Task: estimate the transition-state theory on optB88-vdW//r²SCAN+rVV10 result for the reaction [C4H7O]* + HfCp(NMe2)3 → NMe2* + [C4H7O]Hf(C5H5)(NMe2)2* (HfCp(NMe2)3 = (cyclopentadienyl)tris(dimethylamido)hafnium) at a full inhibitor layer of butanal (bound by butanal → C4H7O* + ½ H2; 4.0 per nm²) on bare W(110) slab (1.48 nm² cell, gas at 10 Pa) (remark: not checked against measurements; from a constrained structure, not a true saddle; with estimated vibrations).
Answer: log10 of the rate constant from the adsorbed state in s⁻¹ at 250 °C -35.2

Task: estimate the r²SCAN+rVV10 result for the reaction Mo(PhEt)2 → C16H19Mo* + H* (by C-H scission; Mo(PhEt)2 = bis(ethylbenzene)molybdenum) at a full inhibitor layer of pyridine (bound by pyridine → C5H4N* + ½ H2; 4.6 per nm²) on bare Mo(110) slab (1.54 nm² cell).
Answer: transition-state C–H distance (reacting atoms) 1.63 Å, transition-state H–Mo distance (reacting atoms) 1.84 Å and transition-state C–Mo distance (reacting atoms) 2.38 Å

Q: What does r2SCAN give for an In atom (with a share of the trapped electrons; neighbours O at 2.10, 2.17, 2.40 and 2.64 Å; nearest metal In at 3.02 Å; 4.35 Å from the defect) at interstitial H (charge -1; as a hydroxyl; nearest metals Ga at 2.4 Å, Ga at 2.4 Å, Ga at 2.6 Å, In at 2.9 Å and In at 3.1 Å) in amorphous In-Ga oxide (In:Ga = 1:1) (remark: a learned potential made the glass; it may ionize in a larger cell; metals trap two of the electrons, and in HSE06 such forms are almost never as stable as charge +1; includes a lasting rearrangement of the glass)?
A: The number of s electrons gained within the atom's sphere on introducing the defect is 0.20.

Task: estimate the LAK ΔSCF on r²SCAN geometries result for an O atom (neighbours Zn at 1.96 Å (which has 4 O), Zn at 2.05 Å (4 O), In at 2.07 Å (5 O), Zn at 2.36 Å (5 O), Zn at 2.44 Å (5 O)) in amorphous In-Zn-O with In:Zn = 1:3 (defect-free, quenched sample 2) (remark: not checked against measurements; a learned potential made the glass).
Answer: ΔBE(O 1s) relative to the O mean in the defect-free film 0.06 eV

Q: What does HSE06 on r²SCAN+rVV10 geometries give for the tetragonal P42/nmc phase of ZrO2 with 12.5% Ce on cation sites, the dopants filling neighbouring cation planes one after another, planes normal to the polar phase's c axis (stress-free, Zr28Ce4O64 cell) (remark: not checked against measurements)?
A: The offset of the highest occupied level from that of the polar Pca2_1 phase, aligned at the anions is -0.18 eV and the ΔE_CBM vs polar Pca21 phase (anion alignment) is 0.01 eV.

Task: estimate the rev-vdW-DF2 result for the reaction CH2C* + O* → CHC* + OH* on Rh(211).
Answer: C-H bond length in the transition state (breaking bond) 1.50 Å, H-O bond length in the transition state (forming bond) 1.14 Å, absolute value of the transition-state imaginary frequency, frozen slab 968 cm-1, net adsorbate charge at the transition state from Bader analysis -0.92 e and change in forward activation energy on including zero-point energy -0.12 eV

Q: What does HSE06 give for a vacancy of Hf in monoclinic HfO2 (space group P21/c) (charge -3, spin 1/2, about C1 symmetry, nucleus: Hf with 7 O at 2.03 to 2.28 Å, 2.05 Å from the atom with the most spin) (remark: this charge is never the stable one)?
A: The site spin magnetisation (Voronoi-cell integration) is -0.013 electrons, the s contribution to the site's PAW-sphere spin magnetisation is -0.001 electrons and the atomic d spin population ρ_d (PAW sphere) is -0.013 electrons.

Task: estimate the transition-state theory on HSE06-D3(BJ)//r²SCAN+rVV10 result for tricarbonyl(trimethylenemethane)ruthenium adsorbed on a full inhibitor layer of bis(dimethylamino)dimethylsilane (bound by SiMe2(NMe2)2 + H* → SiC4H12N* + C2H7N; 1.4 per nm²) on Cu2O(100) with 5.6 bridging OH per nm² (a model of copper's native oxide) (1.43 nm² cell, gas at 10 Pa) (remark: not checked against measurements; with estimated vibrations).
Answer: log₁₀ of the equilibrium fractional surface coverage of the undissociated molecule at 250 °C, reactions excluded -7.7

Task: estimate the r²SCAN-D4//ωB97X-D3(BJ) result for gaseous Mo(EtCp)(CO) (name: carbonyl(ethylcyclopentadienyl)molybdenum) (remark: not checked against measurements; a ground state's spin is unsure).
Answer: EA_adiab 0.90 eV and negative-ion vertical detachment energy 0.93 eV

Q: What does rev-vdW-DF2 give for the reaction C2H2* → CHC* + H* on Si-terminated MnP-type RhSi(011) (axes b < a < c) (remark: this method missed its lab check)?
A: The barrier height from the adsorbed reactant to the transition state is 1.28 eV and the TS energy vs. gas-phase reactant is -0.91 eV.

Task: estimate the transition-state theory with Eckart tunneling on r²SCAN-D4//ωB97X-D3(BJ) result for the gas-phase reaction Ru(C2H5)Cp(CO)2 + cyclo[NHSiH2NHSiH2] → Ru(NHSiH2NHSiH2CH2CH3)Cp(CO)2 (second reactant: a molecular model of a silazane ring of two Si; surface modeled: silicon nitride) (remark: not checked against measurements; a structure keeps a stray imaginary mode).
Answer: log10 k at 100 °C (high-pressure limit, k in cm³ molecule⁻¹ s⁻¹) -42.8, log10 k at 200 °C (high-pressure limit, k in cm³ molecule⁻¹ s⁻¹) -37.2, log10 k at 300 °C (high-pressure limit, k in cm³ molecule⁻¹ s⁻¹) -33.4 and log10 k at 400 °C (high-pressure limit, k in cm³ molecule⁻¹ s⁻¹) -30.8

Q: What does PBEsol give for an isolated Al adatom on an (100)-oriented fcc Al surface (in a larger cell of 175 sites, ideal cut) (remark: the same calculation in r2SCAN missed its lab check)?
A: The barrier height for migration is 0.40 eV.

Q: What does LAK on r²SCAN geometries give for an In atom (neighbours O at 2.00, 2.10, 2.16, 2.17 and 2.27 Å; nearest metal Zn at 3.10 Å; 4.78 Å from the defect) at an O vacancy holding one H (charge 0; as H on metal; the missing O was bonded to 1 In and 2 Ga; nearest metals Ga at 1.9 Å, Ga at 1.9 Å, Zn at 3.0 Å, Ga at 3.1 Å and Ga at 3.2 Å) in amorphous 1:2:1 indium-gallium-zinc oxide (remark: not checked against measurements; a learned potential made the glass; the isotropic part lacks core polarization; this form is never the stable one in HSE06)?
A: The isotropic ¹¹⁵In HFCC is 246 MHz, the ¹¹⁵In HFCC (smallest-magnitude principal component) is 239 MHz, the principal value of A(¹¹⁵In) with the second-largest magnitude is 239 MHz and the A_max(¹¹⁵In) (hyperfine principal value of largest magnitude) is 261 MHz.

Q: What does r2SCAN give for a Zn atom (bonded to 4 O; 2.48 Å from the defect) at an O vacancy holding two H (charge +2; as one H on metal and a hydroxyl; the missing O was bonded to 2 In and 2 Ga; nearest metals Ga at 1.8 Å, In at 2.0 Å, Ga at 2.4 Å, In at 2.6 Å and In at 3.7 Å) in amorphous InGaZnO4 cooled from the melt at 270 K/ps (remark: such values missed their lab check; a learned potential made the glass; the sign means little, as η is near 1)?
A: The ⁶⁷Zn quadrupole coupling constant (C_Q) is -40.0 MHz and the asymmetry parameter η of the electric field gradient tensor is 0.96.

Q: What does transition-state theory on rev-vdW-DF2//r²SCAN+rVV10 (no better than guessing on published processes) give for the initial uptake of tricarbonyl(trimethylenemethane)ruthenium after the inhibitor acetic acid (100 Pa; a full layer wherever it stays) on disordered RuO2 layer on Ru(0001), with 3.8 OH per nm² (a model of ruthenium's native oxide) versus amorphous SiO2 with 4.1 OH per nm² (precursor at 10 Pa) (remark: this method missed its lab check on sticking probabilities; first steps on ideal surfaces, not a film's selectivity; one patch of a glass that a learned potential made; the limits are for a further step that takes 1 s or no time; the reference surface relaxed to a lower form; the slab has a lower form; this approach missed its lab check on selectivity; uptake on SiO2 may be too high; uptake on oxidised Ru is rough)?
A: The lower limit of log10 of the uptake rate on oxidized Ru over that on SiO2 at 150 °C is 1.1 and the upper limit of log10 of the uptake rate on oxidized Ru over that on SiO2 at 150 °C is 2.4.

Task: estimate the r²SCAN+rVV10 result for TiO2:Hf (rutile, 1 Hf_Ti in 8 f.u.) ((101) film clamped to the lattice of RuO2, space group P-1) (remark: not checked against measurements; for one orientation of the dopants).
Answer: Hf-site ECoN 6, maximum deviation of hafnium from its ideal crystallographic position 0.00 Å and maximum deviation of oxygen from its ideal crystallographic position 0.14 Å

Task: estimate the LDA on r²SCAN+rVV10 geometries result for a slab model of the orthorhombic Pca21 ZrO2 (110) surface (free-standing, 8 cation layers) (polar axis c, 1×2 cell, bare) (remark: not checked against measurements).
Answer: surface energy σ (mean of both faces) 1.7 J/m^2, ΔE vs. bulk monoclinic (P21/c) 539.3 meV per cation, polymorph energy of the bulk from which the slab was cut, measured from the monoclinic (P21/c) bulk 40.1 meV per cation and magnitude of the vacuum-level step across the film 0.00 eV

Q: What does HSE06 give for N on O's site in HfSiO4 (space group I41/amd) (charge +2, spin 1/2, about C1 symmetry, nucleus: Hf with 8 O at 2.03 to 2.49 Å, 3.4 Å from the atom with the most spin) (remark: a lower, rearranged state exists; the isotropic part lacks core polarization)?
A: The smallest-magnitude principal value of the ¹⁷⁷Hf hyperfine tensor is 4.26 MHz, the ¹⁷⁷Hf principal hyperfine coupling constant (middle by magnitude) is 4.33 MHz and the largest-magnitude principal value of the ¹⁷⁷Hf hyperfine tensor is 7.35 MHz.

Task: estimate the r²SCAN+rVV10 result for O-deficient, Al-doped monoclinic HfO2 (P21/c), 12.5% of cation sites holding Al and 3.12% of O sites empty for charge neutrality (clamped to the polar phase's (001) plane at -2% biaxial strain, in its own lowest orientation, one quasi-random Hf28Al4O62 cell) (remark: not checked against measurements).
Answer: shortest lattice parameter of the pseudocubic cell 4.874 Å, intermediate-length cell edge in the pseudocubic setting 5.143 Å and length of the longest pseudocubic cell edge 5.247 Å

Task: estimate the ωB97M-V//ωB97X-D3(BJ) result for gaseous TeCl(OEt) (name: chloro(ethoxo)tellurium).
Answer: energy of the relaxed cation relative to the cation at the neutral geometry -0.26 eV and negative-ion energy change on relaxing from the neutral's geometry -1.40 eV

Q: What does HSE06 ΔSCF on r²SCAN+rVV10 geometries give for an Al atom (in AlCl2; bonded to 2 Cl, and to 2 N of the surface) of the adsorbed product of the step N-H* + AlCl3 → N-AlCl2* + HCl on (NH2 + H)/AlN(10-10) (one Al-NH2 bond per top Al, one N-H bond per top N) (coverage 1.08 per nm²) (remark: not checked against measurements; the product may have lower forms)?
A: The Al 2p3/2 binding energy shift relative to Al bonded to 3 Cl in gas-phase AlCl3 is -3.82 eV.

Task: estimate the r2SCAN result for nitrogen-site silicon (Si_N) in hexagonal gallium nitride (charge -1) (remark: such values missed their lab check, which had only other elements).
Answer: ΔE_B(Ga 2p) relative to the perfect crystal (initial state, mean of 4 atoms 2.2 Å from the defect centre) -0.64 eV and Ga 2p XPS binding energy shift from the pristine host (initial-state approximation, one atom 3.2 Å away from the defect center) -0.25 eV

Task: estimate the DD-RSH-CAM result for molybdenum-site magnesium (Mg_Mo) in 2H-molybdenum diselenide.
Answer: d_NN(Mg–Se) at q = 0 2.60 Å, off-centre displacement of the Mg atom at charge 0 0.02 Å, d_NN(Mg–Se) at q = -1 2.60 Å, off-centre displacement of the Mg atom at charge -1 0.03 Å, d_NN(Mg–Se) at q = -2 2.60 Å and off-centre displacement of the Mg atom at charge -2 0.05 Å

Q: What does r²SCAN-D4/SMD//B3LYP-D4 with 12 explicit outer waters give for the aqueous half-reaction [Co(C2H8N2)(H2O)4]³⁺ + e⁻ ⇌ [Co(C2H8N2)(H2O)4]²⁺ (ligand, in any protonation state: ethylenediamine) (remark: the method's mean absolute error on like measurements is 0.30 V)?
A: The standard electrode potential relative to the standard hydrogen electrode (SHE) is 0.43 V.